{"compound": "Heusler alloy Ru2TiGe", "method": "DFT-r2SCAN", "average phonon frequency of the Ru atoms [cm-1]": 193, "average phonon frequency of the Ti atoms [cm-1]": 259, "average phonon frequency of the Ge atoms [cm-1]": 191}
{"compound": "BaZnOSe", "space_group": "Cmcm", "method": "DFT-r2SCAN", "average phonon frequency of the Ba atoms [cm-1]": 90, "average phonon frequency of the Zn atoms [cm-1]": 173, "average phonon frequency of the O atoms [cm-1]": 306, "average phonon frequency of the Se atoms [cm-1]": 140}
{"compound": "URuGa", "space_group": "P-62m", "method": "DFT-r2SCAN", "average phonon frequency of the U atoms [cm-1]": 85, "average phonon frequency of the Ru atoms [cm-1]": 113, "average phonon frequency of the Ga atoms [cm-1]": 166}
{"compound": "normal spinel Mg2SnO4", "space_group": "Fd-3m", "method": "DFT-r2SCAN", "average phonon frequency of the Mg atoms [cm-1]": 342, "average phonon frequency of the Sn atoms [cm-1]": 202, "average phonon frequency of the O atoms [cm-1]": 457}
{"compound": "KCrO3Cl", "space_group": "P21/c", "method": "DFT-r2SCAN", "average phonon frequency of the K atoms [cm-1]": 107, "average phonon frequency of the Cr atoms [cm-1]": 415, "average phonon frequency of the Cl atoms [cm-1]": 163, "average phonon frequency of the O atoms [cm-1]": 421}
{"compound": "CsNi(CN)2Br", "space_group": "I4/mmm", "method": "DFT-r2SCAN", "average phonon frequency of the Cs atoms [cm-1]": 46, "average phonon frequency of the Ni atoms [cm-1]": 225, "average phonon frequency of the C atoms [cm-1]": 714, "average phonon frequency of the N atoms [cm-1]": 574, "average phonon frequency of the Br atoms [cm-1]": 93}
{"compound": "LiLa(CN2)2", "space_group": "P21/m", "method": "DFT-r2SCAN", "average phonon frequency of the Li atoms [cm-1]": 378, "average phonon frequency of the La atoms [cm-1]": 127, "average phonon frequency of the C atoms [cm-1]": 857, "average phonon frequency of the N atoms [cm-1]": 560}
{"compound": "LiClO4·H2O", "space_group": "C2/c", "method": "DFT-r2SCAN", "average phonon frequency of the Li atoms [cm-1]": 302, "average phonon frequency of the H atoms [cm-1]": 1702, "average phonon frequency of the Cl atoms [cm-1]": 657, "average phonon frequency of the O atoms [cm-1]": 470}
{"compound": "HgCdS2", "space_group": "Pna21", "method": "r2SCAN+rVV10", "average phonon frequency of the Hg atoms [cm-1]": 56, "average phonon frequency of the Cd atoms [cm-1]": 98, "average phonon frequency of the S atoms [cm-1]": 245}
{"compound": "SrGaO(BO3)", "space_group": "Pccn", "method": "DFT-r2SCAN", "average phonon frequency of the Sr atoms [cm-1]": 138, "average phonon frequency of the Ga atoms [cm-1]": 256, "average phonon frequency of the B atoms [cm-1]": 894, "average phonon frequency of the O atoms [cm-1]": 481}
{"compound": "Ca6Se5S", "space_group": "C2/m", "method": "r2SCAN+rVV10", "average phonon frequency of the Ca atoms [cm-1]": 181, "average phonon frequency of the Se atoms [cm-1]": 133, "average phonon frequency of the S atoms [cm-1]": 203}
{"compound": "SnNbS2", "space_group": "P63/mmc", "method": "DFT-r2SCAN", "average phonon frequency of the Sn atoms [cm-1]": 66, "average phonon frequency of the Nb atoms [cm-1]": 214, "average phonon frequency of the S atoms [cm-1]": 296}